Computed values

Calculations on Co2TaB2 in P21/m, No. 11 with r2SCAN yield a N(E_F) including spin-orbit coupling of 0.46 per eV per atom and an E_coh with spin-orbit coupling of 6.26 eV atom⁻¹.
Calculations on Ir4ScCa2Ge3 in P-4m2, No. 115 with r2SCAN yield a Re(ε) at 633 nm of 6.1 and an absorptive part ε_2 of the complex permittivity for 633 nm light of 16.